Our DFT code (r²SCAN) predicts that Na-doped SnSe (10^18.35 cm⁻³) grown at 330 °C with an anion share of 1 has a log₁₀ of the hole density in cm⁻³ of 19.49, a log₁₀ of the solubility C_sol in cm⁻³ of 20.01 and a thermodynamic supersaturation of -0.291 eV.
VASP (PBEsol) predicts that Li-doped CdTe (10^20.7 cm⁻³) grown at 1000 °C with an anion share of 1 has a log₁₀ of the hole density in cm⁻³ of 20.06, an acceptor level EA of 0.0498 eV, a log₁₀(compensating charge density/cm⁻³) of 19.98 and a thermodynamic supersaturation of -0.121 eV.
HSE (33% exact exchange) defect energies in mass action gives SnS with 10% SnSe, doped with 10^19.42 cm⁻³ Li, grown at 200 °C with anion share 1 and 10^−1.5 bar of hydrogen, annealed at 200 °C (remark: hydrogen from H2 or its compound with the anion, whichever gives it the lower chemical potential) a log₁₀ of the hole density in cm⁻³ of 19.42, a log₁₀(compensating charge density/cm⁻³) of 13.91, a log₁₀ of the solubility C_sol in cm⁻³ of 18.63 and a thermodynamic supersaturation of 0.159 eV.
HSE (33% exact exchange) defect energies in mass action predicts that Tl-doped SnS (10^17.7 cm⁻³) grown at 360 °C with an anion share of 1 has a log₁₀ of the hole density in cm⁻³ of 18.49 and a thermodynamic supersaturation of -0.286 eV.
HSE (33% exact exchange) defect energies in mass action gives As-doped ZnTe (10^18.3 cm⁻³) grown at 900 °C with an anion share of 0.25 a log₁₀ of the hole density in cm⁻³ of 18.12, a log₁₀(compensating charge density/cm⁻³) of 15.06 and a thermodynamic supersaturation of -0.607 eV.
VASP (PBEsol with hybrid band edges) gives a 4H-SiC sample with 10^20.7 aluminum impurity atoms per cubic centimeter, grown at an anion share of 1 and a temperature of 1800 °C a log₁₀ of the hole density in cm⁻³ of 17.97, an acceptor level EA of 0.354 eV and a thermodynamic supersaturation of 0.573 eV.
VASP (PBEsol) gives Si, doped with 10^18.7 cm⁻³ Ga, grown at 1200 °C a log₁₀ of the hole density in cm⁻³ of 18.70, a log₁₀(compensating charge density/cm⁻³) of 13.52, a log₁₀ of the solubility C_sol in cm⁻³ of 20.35 and a thermodynamic supersaturation of -0.547 eV.
VASP (PBEsol with hybrid band edges) predicts that Ge, doped with 10^19.9 cm⁻³ Ga, grown at 750 °C has a log₁₀ of the hole density in cm⁻³ of 19.90, a log₁₀(compensating charge density/cm⁻³) of 12.24, a log₁₀ of the solubility C_sol in cm⁻³ of 20.54 and a thermodynamic supersaturation of -0.389 eV.
VASP (PBEsol with hybrid band edges) predicts that SnO, doped with 10^19.1 cm⁻³ Na, grown at 700 °C with anion share 1 has a log₁₀ of the hole density in cm⁻³ of 18.95, a log₁₀(compensating charge density/cm⁻³) of 15.65 and a thermodynamic supersaturation of -0.0766 eV.
Our DFT code (r²SCAN) predicts that Cd-doped GaSe (10^17 cm⁻³) grown at 700 °C with an anion share of 1 has a log₁₀ of the hole density in cm⁻³ of 16.74, a log₁₀(compensating charge density/cm⁻³) of 12.36, a log₁₀ of the solubility C_sol in cm⁻³ of 17.27 and a thermodynamic supersaturation of -0.0877 eV.
VASP (PBEsol with hybrid band edges) gives Nb-doped WS₂ (10^17.3 cm⁻³) grown at 900 °C with an anion share of 0 a log₁₀ of the hole density in cm⁻³ of 16.51 and a thermodynamic supersaturation of -0.997 eV.
Our DFT code (r²SCAN) gives 20% MoS₂-alloyed WS₂:Ta (N_Ta = 10^20.55 cm⁻³, T_growth = 1025 °C, anion share = 0.7) a log₁₀ of the hole density in cm⁻³ of 20.55 and a thermodynamic supersaturation of -0.168 eV.
Our DFT code (r²SCAN) gives WSe2, doped with 10^20.7 cm⁻³ Ta, grown at 1100 °C with anion share 0.3 and 10^−3.5 bar of hydrogen, annealed at 425 °C a log₁₀ of the hole density in cm⁻³ of 20.70, an acceptor level EA of 0.0911 eV, a log₁₀ of the solubility C_sol in cm⁻³ of 21.02 and a thermodynamic supersaturation of -0.223 eV.
VASP (PBEsol with hybrid band edges) gives CuAlS₂–CuGaS₂ mixed crystal with 3% CuGaS₂ and Be impurities at a density of 10^19.6 cm⁻³ (growth conditions: 950 °C, anion share 1, copper share 1) a log₁₀ of the hole density in cm⁻³ of 14.55, a log₁₀(compensating charge density/cm⁻³) of 19.44 and a thermodynamic supersaturation of -0.190 eV.
VASP (PBEsol with hybrid band edges) predicts that Mg-doped GaAs (10^20.65 cm⁻³) grown at 900 °C with an anion share of 0.7 has a log₁₀ of the hole density in cm⁻³ of 19.39, a log₁₀(compensating charge density/cm⁻³) of 20.16, a log₁₀ of the solubility C_sol in cm⁻³ of 19.03 and a thermodynamic supersaturation of 0.370 eV.
Our DFT code (r²SCAN) predicts that Ge with 10% Si, doped with 10^19.5 cm⁻³ Ga, grown at 600 °C has a log₁₀ of the hole density in cm⁻³ of 19.50 and a thermodynamic supersaturation of -0.582 eV.
VASP (PBEsol with hybrid band edges) gives Cd-doped InSe (10^17.2 cm⁻³) grown at 650 °C with an anion share of 0.7 a log₁₀ of the hole density in cm⁻³ of 0.7691 and a log₁₀ of the solubility C_sol in cm⁻³ of 18.61.
Our DFT code (r²SCAN) gives As-doped ZnTe (10^16.15 cm⁻³) grown at 550 °C with an anion share of 0.5 a log₁₀ of the hole density in cm⁻³ of 17.02 and a thermodynamic supersaturation of -0.922 eV.
VASP (PBEsol with hybrid band edges) predicts that beryllium-doped GaP with a dopant concentration of 10^17.7 cm⁻³, grown at 1000 °C with anion share 0 and a hydrogen partial pressure of 10^0 bar has a log₁₀ of the hole density in cm⁻³ of 17.64, a log₁₀(compensating charge density/cm⁻³) of 14.43, a log₁₀ of the solubility C_sol in cm⁻³ of 19.73 and a thermodynamic supersaturation of -0.774 eV.
VASP (PBEsol) predicts that Be-doped BP (10^19.05 cm⁻³) grown at 1100 °C with an anion share of 1 has a log₁₀ of the hole density in cm⁻³ of 18.97, an acceptor level EA of 0.0710 eV, a log₁₀ of the solubility C_sol in cm⁻³ of 18.76 and a thermodynamic supersaturation of 0.112 eV.
HSE (33% exact exchange) defect energies with mass action gives CuGaSe2, doped with 10^19 cm⁻³ Mg, grown at 950 °C with anion share 1 and copper share 0.6 a log₁₀ of the hole density in cm⁻³ of 19.74, a log₁₀ of the solubility C_sol in cm⁻³ of 20.62 and a thermodynamic supersaturation of -0.424 eV.
VASP (PBEsol with hybrid band edges) predicts that zinc-doped GaSb with a dopant concentration of 10^19.3 cm⁻³, annealed at 400 °C after growth at 700 °C, an anion share of 1 and a hydrogen partial pressure of 10^−1 bar has a log₁₀ of the hole density in cm⁻³ of 19.30, a log₁₀ of the solubility C_sol in cm⁻³ of 20.52 and a thermodynamic supersaturation of -0.628 eV.
Our DFT code (r²SCAN) gives N-doped Cu₂O (10^16.1 cm⁻³) grown at 860 °C with an anion share of 1 a log₁₀ of the hole density in cm⁻³ of 20.23, an acceptor level EA of 0.160 eV, a log₁₀(compensating charge density/cm⁻³) of 15.97, a log₁₀ of the solubility C_sol in cm⁻³ of 16.64 and a thermodynamic supersaturation of -0.122 eV.
HSE (25% exact exchange in Si, 33% in Ge) defect energies in mass action gives boron-doped silicon with a dopant concentration of 10^20 cm⁻³, grown at 1200 °C under a hydrogen partial pressure of 10^−4 bar a log₁₀ of the hole density in cm⁻³ of 20.00 and a thermodynamic supersaturation of 0.175 eV.
VASP (PBEsol with hybrid band edges) gives Li-doped ZnSe (10^18 cm⁻³) grown at 600 °C with an anion share of 1 a log₁₀ of the hole density in cm⁻³ of 15.42, a log₁₀(compensating charge density/cm⁻³) of 17.68 and a thermodynamic supersaturation of -0.252 eV.
VASP (PBEsol with hybrid band edges) gives zinc-doped GaP with a dopant concentration of 10^18.5 cm⁻³, annealed at 500 °C after growth at 1000 °C, an anion share of 0.6 and a hydrogen partial pressure of 10^−2 bar a log₁₀ of the hole density in cm⁻³ of 18.35, a log₁₀ of the solubility C_sol in cm⁻³ of 19.86 and a thermodynamic supersaturation of -0.560 eV.
Our DFT code (r²SCAN) predicts that Zn-doped GaAs (10^18.4 cm⁻³) grown at 750 °C with an anion share of 0.55 has a log₁₀ of the hole density in cm⁻³ of 18.40, an acceptor level EA of 0.0222 eV and a thermodynamic supersaturation of -0.962 eV.
VASP (PBEsol) gives the 4H polytype of SiC containing 10^19.95 Al atoms/cm³ and 10^19.8 Ge atoms/cm³ as dopants after growth at 2200 °C with anion share 0.9 a log₁₀ of the hole density in cm⁻³ of 19.32 and a thermodynamic supersaturation of -0.443 eV.
VASP (PBEsol with hybrid band edges) gives C-doped GaAs (10^18.5 cm⁻³) grown at 1000 °C with an anion share of 0 a log₁₀ of the hole density in cm⁻³ of 18.50, an acceptor level EA of 0.0205 eV, a log₁₀(compensating charge density/cm⁻³) of 15.07 and a thermodynamic supersaturation of 0.810 eV.
VASP (PBEsol with hybrid band edges) gives the 4H polytype of SiC containing 10^18.85 Al dopant atoms/cm³ after growth at 1900 °C in a 10^−1 bar hydrogen ambient with anion share 0.5 (remark: hydrogen from H2 or its compound with the anion, whichever gives it the lower chemical potential) a log₁₀ of the hole density in cm⁻³ of 16.50, an acceptor level EA of 0.354 eV and a thermodynamic supersaturation of -0.762 eV.
Our DFT code (r²SCAN) gives CuGaO2, doped with 10^16 cm⁻³ Mg, grown at 800 °C with anion share 0.25 and copper share 0.5 a log₁₀ of the hole density in cm⁻³ of 18.70 and a log₁₀(compensating charge density/cm⁻³) of 12.77.
Our DFT code (r²SCAN) predicts that 500 °C-annealed MoS₂ with a WS₂ content of 10% and niobium doping of 10^20.5 cm⁻³ (growth conditions: 800 °C, anion share 1, 10^−2 bar hydrogen) (remark: hydrogen from H2 or its compound with the anion, whichever gives it the lower chemical potential) has a log₁₀ of the hole density in cm⁻³ of 20.50, an acceptor level EA of 0.0992 eV and a thermodynamic supersaturation of 0.0169 eV.